Simulation summary

Task: estimate the WC result for ORb [P-62m] (at the lattice parameters of KO).
Answer: calculated band gap 2.2 eV

Task: estimate the LDA (VWN) result for B2 IrAl [Pm-3m] (at 8 GPa).
Answer: Drude plasma energy (mean over directions) 4.467 eV and resistivity times mean free path, ρλ (mean over directions) 22.50 10⁻¹⁶ Ω m²

Q: What does DFT (PBE) give for GeNiPdSi [Pmc21] (under uniaxial strain of +2.4% in the [100] direction)?
A: The density of states within about 0.2 eV of the Fermi level is 0.240 states/eV per atom.

Q: What does DFT (PBEsol) give for ordered Mg0.25Cd0.25Zn0.5Te [Pm]?
A: The mean electron effective mass is 0.11 m_e.

Q: What does DFT (PBE) give for B2Cu2O6Sr [I4/mcm] (+3% biaxial strain parallel to (100)) (remark: not the ground state; doubtful)?
A: The strain normal to the (100) plane is -1.425 %.

Q: What does PBE+D3 give for Ag4AsF [R-3m]?
A: The density of states within about 0.2 eV of the Fermi level is 0.180 states/eV per atom.

Task: estimate the DFT (PBE) result for cubic strontium zirconate.
Answer: mean electron effective mass 0.51 m_e

Task: estimate the DFT-LDA result for In5NSb4 [R3m].
Answer: volume 30 Å³/atom

Q: What does DFT (PBE) give for IGZO [R3m] (-0.75% biaxial strain parallel to (0001))?
A: The mean electron effective mass is 0.18 m_e.
Experiment gives unstrained InGaZnO4 (amorphous) an electron mass of 0.34 m_e.

Q: What does DFT-LDA give for ordered Sn0.25Si0.75C [P-43m]?
A: The calculated band gap is 1.8 eV.

Q: What does DFT (PBEsol) give for NbRuCo3Cu3 [P-4m2]?
A: The formation energy is 0.2 eV/atom.

Task: estimate the HSE06 hybrid DFT result for Al2NP [P3m1].
Answer: calculated band gap 0.2 eV

Q: What does DFT (PBE) give for AuGa2Zn2 [Ccc2] (-1% biaxial strain parallel to (010))?
A: The volume is 18 Å³/atom.

Q: What does PET-OMat-S (machine-learned potential) give for ordered Cd0.5Zn0.5WO4 [P2] (under uniaxial strain of +3% in the [010] direction)?
A: The energy relative to the unstrained cell is 3.043 meV/atom and the uniaxial stress, positive in tension is 2.384 GPa.

Q: What does DFT (PBEsol) give for CuInO [Cmme] (at a pressure of 5 GPa)?
A: The longest distance from O to its first shell of neighbours is 1.836 Å and the change in volume is -13.40 %.

Q: What does HSE06 hybrid DFT give for zinc-blende GaN [F-43m]?
A: The calculated band gap is 2.8 eV.
When it is measured, the band gap is 3.27 eV (sphalerite).